{"compound": "cubic IrMnSnTi", "space_group": "F-43m", "method": "LDA", "remark": "without LO-TO splitting", "highest zone-center phonon [cm⁻¹]": 242}
{"compound": "BeHgZn2S4", "space_group": "R3m", "system": "+1.5% uniaxial strain along [1-100], other dimensions held", "method": "HSE", "computed band gap [eV]": 2.00}